PET-OMAD-S (machine-learned potential) run on monoclinic Mg8Ru3RhIr2Au2 in #6 finished: shear modulus (VRH average) = 57.93 GPa, Young's modulus E in the Hill approximation = 150.6 GPa, max. Γ phonon freq. (computed cell) = 333.4 cm^-1, mixing enthalpy with respect to R-3m Mg4Rh2IrAu and R-3m Mg4Ru2IrAu = -2.440 meV per atom, isotropic Poisson ratio (VRH) = 0.300, speed of sound (longitudinal, polycrystalline) = 4.617 km s⁻¹
HSE run on CdHg3ZnTe5 in Imm2, (100) surface, 9.1 Å film finished: surface energy σ = 0.16 J/m^2
r²SCAN run on orthorhombic WPt5 (010) in #65, 11.7 Å thick finished: surface energy σ = 1.77 J/m^2
TM run on tetragonal Si6C5Ge in #115 finished: N(E) within ~0.4 eV of EF = 0.131 states/eV per atom
r²SCAN run on tetragonal CuCd2InS4 (100) in #121, 8.5 Å thick finished: surface energy σ = 1.01 J/m^2
GGA-PBEsol run on monoclinic K2CaBr4 in #12 finished: CBM effective mass = 0.35 m_e
vdW-DF-cx run on cubic ZrV2O7 in #205 (remark: doubtful: it includes the strain energy of another functional's geometry) finished: ΔHf = -2.83 eV/atom
HSE run on WAl4 in P1, Pb substituting for W (11-fold site), 1 in 6 (remark: doubtful: it includes the strain energy of another functional's geometry) finished: ΔE_sub = 3.44 eV
TASK run on MgSnSi2O7 in C2, Al substituting for Si, 1 in 6 finished: cell spin magnetic moment = 1 μ_B, largest local spin magnetic moment μ_spin = 0.399 μ_B
HSEsol run on rhombohedral TaNb2WC4 (11-20) in #160, 7.8 Å thick finished: E_vac − EF = 4.05 eV
optB88-vdW run on monoclinic SnGeTe2 in #5, neutral tin vacancy (V_Sn) (site 3 of 3), supercell size: 36 atoms finished: computed largest spacing between adjacent energy levels near the Fermi level = 0.415 eV, computed energy of the lowest unoccupied state relative to the highest occupied state = 0.000 eV
HSE12 run on tetragonal Ca3Pd2Au in #123 (remark: doubtful) finished: N(E) within ~0.2 eV of EF = 0.315 states/eV per atom
GGA-PBEsol run on monoclinic Pd2AsTe in #14 finished: bulk modulus B0 = 102 GPa
TPSSh run on tetragonal BaSrAg2Te2F2 in #99, calcium-on-strontium substitution (Ca_Sr), sublattice concentration 1/4 finished: computed largest spacing between adjacent energy levels near the Fermi level = 2.062 eV, computed energy of the lowest unoccupied state relative to the highest occupied state = 2.062 eV
r²SCAN run on tetragonal ScMnPt2 in #123, molybdenum-on-manganese substitution (Mo_Mn), sublattice concentration 1/8 (remark: doubtful) finished: cell spin magnetic moment = 32.28 μ_B
HSE run on tetragonal Ag4Cu (110) in #123, 6.1 Å thick (remark: doubtful: it includes the strain energy of another functional's geometry) finished: surface energy σ = 0.92 J/m^2